DFT results

At the DFT-r2SCAN level, K6TlF12 (R-3) shows a magnetization of 0.094 T.
According to DFT-r2SCAN, tetragonal Sc3ZrCo4 (P4/mmm) has a magnetization of 0.15 T and a spin polarization at the Fermi level of 40 %.
At the r2SCAN+U+rVV10 level, monoclinic CrNpCl6 (C2/m) shows a magnetization of 0.40 T.
According to DFT-r2SCAN, rhombohedral Ba2LaIr (R3m) has a magnetization of 0.010 T and a spin polarization at the Fermi level of 2 %.
At the r2SCAN+rVV10 level, BaEuCu2Sb2 (P-3m1) shows a magnetization of 0.52 T and a spin polarization at the Fermi level of 92 %.
According to DFT-r2SCAN, monoclinic Ba2UBe2As4 (C2/m) has a magnetization of 0.10 T and a spin polarization at the Fermi level of 99 %.
At the DFT-r2SCAN level, tetragonal BaEuZr2O6 (P4/mmm) shows a magnetization of 0.56 T.
At the DFT-r2SCAN level, orthorhombic LaNiHf2N4 (Cmcm) shows a magnetization of 0.11 T and a spin polarization at the Fermi level of -60 %.
According to DFT-r2SCAN, IrPd8Pt2 (C2/m) has a magnetization of 0.30 T and a spin polarization at the Fermi level of -18 %.
According to DFT-r2SCAN, orthorhombic Ba7Mg2Au2 (Cmmm) has a magnetization of 0.004 T and a spin polarization at the Fermi level of 11 %.
According to DFT-r2SCAN, Ca8B3N8 (C2/m) has a magnetization of 0.038 T and a spin polarization at the Fermi level of 61 %.
At the DFT-r2SCAN level, La4IrIn3 (P4/mmm) shows a magnetization of 0.009 T and a spin polarization at the Fermi level of -4 %.
According to r2SCAN+U, monoclinic K2Mn3(AsO4)3 (C2/c) has a magnetization of 0.40 T and a spin polarization at the Fermi level of 100 %.
According to DFT-r2SCAN, YbSe2 (P4/nmm) has a magnetization of 0.11 T and a spin polarization at the Fermi level of -88 %.
According to DFT-r2SCAN, hexagonal Fe3InSn5 (P6/mmm) has a magnetization of 0.43 T and a spin polarization at the Fermi level of 2 %.
At the r2SCAN+rVV10 level, trigonal TlNpCl6 (P-31c) shows a magnetization of 0.094 T.
According to DFT-r2SCAN, Sc5CoIr4 (P4/mmm) has a magnetization of 0.032 T and a spin polarization at the Fermi level of 33 %.
At the DFT-r2SCAN level, cubic KLi4Cu3F12 (Im-3) shows a magnetization of 0.11 T and a spin polarization at the Fermi level of 100 %.
According to r2SCAN+rVV10, monoclinic RbBeTiSe3 (P2_1/m) has a magnetization of 0.080 T and a spin polarization at the Fermi level of 100 %.
At the r2SCAN+U level, EuCoO3 (Pnma) shows a magnetization of 1.32 T.
At the DFT-r2SCAN level, monoclinic EuTiO3Cl (C2/m) shows a magnetization of 0.76 T.
According to DFT-r2SCAN, monoclinic Am4NiCu3 (Pm) has a magnetization of 1.87 T and a spin polarization at the Fermi level of 45 %.
According to r2SCAN+U, rhombohedral FrUF6 (R-3) has a magnetization of 0.072 T.
At the r2SCAN+U level, Ba2VO4 (Pnma) shows a magnetization of 0.097 T.